{"compound": "In₂SiO", "space_group": "I4̄2d", "method": "HSE", "elastic constant C33 [GPa]": 112.0, "elastic constant C44 [GPa]": 37.26, "Poisson's ratio (Hill average)": 0.363}
{"compound": "Pt₅ZnSe", "space_group": "P4/mmm", "method": "GGA-PBEsol", "elastic constant C33 [GPa]": 214.8, "elastic constant C44 [GPa]": 55.13, "Poisson's ratio (Hill average)": 0.371, "longitudinal speed of sound in a polycrystal [km/s]": 3.972, "transverse speed of sound in a polycrystal [km/s]": 1.801, "elastic Debye temperature [K]": 241.1}